Co₆TaTi₅ [Immm, no. 71] / r²SCAN / volume 13.5 Å³ per atom
AlCuSi₂Sr [I4̄m2, no. 119] / r²SCAN / volume 18.4 Å³ per atom